[r2SCAN on r2SCAN+rVV10 geometries] 2H-WSe2 (P63/mmc) with Sb on 2.08% of the Se sites (6.7×10²⁰ cm⁻³), bulk layered crystal, periodic array of neutral dopants, at the undoped r2SCAN+rVV10 lattice, no spin-orbit coupling (remark: not checked against measurements): energy of the conduction valley at 0.25 along K→H above the CBM, undoped host = 0.255 eV, shift on doping of the conduction valley located 0.25 of the way from K to H relative to the conduction band minimum = 0.018 eV, E_VBM − Ev(K) in the undoped host = 0.225 eV, variation with doping of the valence-band valley depth at K below the VB maximum = -0.091 eV